According to LAK on r2SCAN geometries, an O atom (bonded to 2 In and 2 Zn; 2.82 Å from the defect) at an O vacancy (charge +2; the missing O was bonded to 2 In and 1 Zn; nearest metals Zn at 2.0 Å, In at 2.0 Å, In at 2.6 Å, Ga at 3.1 Å and Ga at 3.2 Å) in InGaZnO₄ (amorphous, quench rate = 270 K/ps) (remark: such values missed their lab check; a learned potential made the glass) has a NQCC C_Q for ¹⁷O of 3.28 MHz.